Task: estimate the DFT (r2SCAN) result for an In atom (bonded to 5 O; to 6 O without the defect; 2.30 Å from the defect) at an O vacancy (charge 0; the missing O was bonded to 3 In; nearest metals In at 1.8 Å, In at 2.3 Å, In at 2.3 Å, Ga at 3.6 Å and Zn at 3.6 Å) in amorphous InGaZnO4 of low density (5.53 g/cm³) (remark: not checked against measurements; a learned potential made the glass; with the core hole its sign may differ).
Answer: initial-state indium 1s core-electron binding energy minus its mean value in the film without defects 0.32 eV and initial-state In 1s core-level binding energy shift relative to the same atom in the defect-free structure 0.69 eV